Calculated properties

compound  space group  case  method  result
MnTiS4  C2/m  -  r2SCAN+rVV10  mean atomic volume 18.7 Å^3/atom
Y2IrZn16  R3m  193Ir Mössbauer spectrum  DFT (r2SCAN)  Ir Mössbauer isomer shift with respect to iridium metal -0.74 mm/s